Computed values

We ran HSE06 ΔSCF on r²SCAN+rVV10 geometries on an N atom (bonded to 2 C and Si, and to Si of the surface) of intact adsorbed SiMe3(NMe2) on bare (10-10) face of beta-Si3N4 (surface coverage 0.76 nm⁻²) (remark: its lab check passed, but had no case like this; a bond of the surface opens) and found that its N 1s core ionization energy (relative to the vacuum level of the surface with no adsorbate, calibrated using one experimental peak) is 406.62 eV and its nitrogen 1s core-electron binding energy shift (ΔCEBE) from the same level in the substrate is 3.03 eV.
When an N atom (in C10H24N3W; bonded to 2 C and W, and to Al of the surface) of reacted W(NtBu)2(NMe2)2 (split into C10H24N3W (on Al and N) and C2H6N (on Al)) on clean AlN(10-10) (surface coverage 0.59 nm⁻²) is calculated with PBEsol ΔSCF on r²SCAN+rVV10 geometries (remark: its lab check passed, but had no case like this; other products may be lower), the N 1s core ionization energy (relative to the vacuum level of the surface with no adsorbate, calibrated using one experimental peak) is 404.11 eV and the nitrogen 1s core-electron binding energy shift (ΔCEBE) from the same level in the substrate is 2.76 eV.
When an N atom (in ClH2NOV; bonded to 2 H and V; donating an H bond to O) of the adsorbed product of the step O-VOCl2* + NH3 → O-VOCl(NH2)* + HCl (earlier: VOCl3 binds at O-H and loses Cl as HCl) on (101)-oriented α-cristobalite SiO2 with a single-silanol surface concentration of 4.9 × 10¹⁴ cm⁻² (surface coverage 0.61 nm⁻²) is calculated with HSE06 ΔSCF on r²SCAN+rVV10 geometries (remark: its lab check passed, but had no case like this; the product may have lower forms), the N 1s core ionization energy (relative to the vacuum level of the surface with no adsorbate, calibrated using one experimental peak) is 404.27 eV.
When an N atom (in C4H13N2OSn; bonded to 2 C and Sn) of the adsorbed product of the step O-Sn(NMe2)3* + H2O → O-Sn(NMe2)2(OH)* + HNMe2 (earlier: Sn(NMe2)4 binds at O-H and loses NMe2 as HNMe2) on HfO2(-111) (monoclinic, hydroxylated, 2.3 terminal OH nm⁻² + 2.3 bridging OH nm⁻²) (surface coverage 0.76 nm⁻²) is calculated with PBEsol ΔSCF on r²SCAN+rVV10 geometries (remark: its lab check passed, but had no case like this; the product may have lower forms), the N 1s core ionization energy (relative to the vacuum level of the surface with no adsorbate, calibrated using one experimental peak) is 403.38 eV.